Calculated properties

r2SCAN+rVV10 gives Pca2_1 HfO2:(La,Sc) with 6.25% La and 6.25% Sc on the cation sublattice and 3.12% charge-compensating V_O on the O sublattice (zero stress, one Hf28La2Sc2O62 special quasirandom structure (SQS)) a Bader charge of La (average) of 2.12 e, a Bader charge of Hf (average) of 2.72 e, a Bader charge of Sc (average) of 2.14 e and a Bader charge of O (average) of -1.36 e.